Sr₂Cu₂SiGe (space group Pmm2), under biaxial strain of -1% in the (001) plane; PET-MAD-S 1.6 (machine-learned potential); volume per atom 22.8 Å³ per atom
zinc-blende SiGe; GFN1-xTB (tight binding); volume per atom 23.1 Å³ per atom
MgCd₃O₄ (space group P3m1), uniaxial strain ε = -1% along [0001]; LDA; volume per atom 14.7 Å³ per atom
TiV₂NbO₈ (space group Cmm2), uniaxial strain ε = -1% along [001]; PBEsol; volume per atom 10.3 Å³ per atom